triclinic ordered PbSnS1.5Te0.5 (space group P-1), neutral sulfur antisite on the lead site, simulation box of 32 atoms by hybrid DFT (HSE06) → computed max. energy gap near EF 0.677 eV, computed E_LUMO − E_HOMO 0.677 eV
SrClBr (space group P4/nmm), neutral Br interstitial, 24-atom cell by PBEsol+D3(BJ) → computed max. energy gap near EF 4.039 eV, computed E_LUMO − E_HOMO 0.000 eV